{"formula": "hexagonal close-packed Ru (0001) surface", "xc": "PET-MAD, on structures that it relaxed and DFT didn't", "remark": "on (0001)", "barrier to splitting adsorbed H2 by a learned potential, which relaxed the structures [eV]": 0.02, "transition-state energy for splitting H2 by a learned potential, which relaxed the structures [eV]": -0.22, "energy of H2's fragments side by side by a learned potential, which relaxed the structures [eV]": -0.93}